- PtGe2 (Pnnm), (110) surface, 12.7 Å film: r2SCAN work function 4.41 eV
- ZnCd4Se2S3 (No. 5): PBEsol+D3 (remark: doubtful: it includes the strain energy of another functional's geometry) ΔH_f -0.64 eV/atom
- D019 Ti3Sn (No. 194), (10-11) slab, film 3.4 angstroms in thickness: HSE06 (remark: doubtful: it includes the strain energy of another functional's geometry) specific surface energy 1.97 J m-2
- LiCd2GaSe2S2 (Fmm2): PBEsol atomic volume 23.9 Å³ per atom
- PbS (No. 194): vdW-DF-cx calculated band gap 0.00 eV; vs experiment: PbS (cubic, Fm-3m): band gap = 0.41 eV (298 K)
- chalcopyrite CuInS2 (No. 122): B3LYP calculated largest spacing between adjacent energy levels near the Fermi level 1.475 eV, calculated energy of the lowest unoccupied state relative to the highest occupied state 1.475 eV; vs experiment: band gap = 1.5 eV (tetragonal, direct)
- MgSiPAs, (010) film, t_film ≈ 8 Å, surface ∥ parent {110}_tet, Sb replacing the outermost As: PBEsol mean nearest-neighbour (NN) spacing 2.361 Å, height difference Δz between the highest and lowest atoms 7.619 Å, substituent–host NN distance in the slab 2.452 Å
- TaFeSi (Pnma), (100) surface, 9.2 Å film: r2SCAN+rVV10 work function 4.86 eV